formula & system & theory & remark & log10 of the reactive sticking coefficient at 300 °C, neglecting site blocking by the layer \\
\hline
HCHO* → HCO* + H* on Cp-precovered Mo(110) (2.3 Cp/nm²) & 1.75 nm² cell & harmonic transition-state theory on r²SCAN+rVV10//rev-vdW-DF2 & the same calculation in rev-vdW-DF2 missed its lab check on clean surfaces' barriers; any barrier to entering the layer is left out & 0.0 \\
dissociation of adsorbed CH$_3$CH(CH$_3$)OH into adsorbed CH$_3$CH(CH$_3$)O and H on CO-precovered Ir(111) (7.8 CO per nm²) & 1.03 nm² cell & harmonic transition-state theory on RPBE//rev-vdW-DF2 & the layer rearranges into a higher form than its reference, and a lower one may exist; any barrier to entering the layer is left out; may be too fast, as any rise to the separated fragments isn't counted & -21.6 \\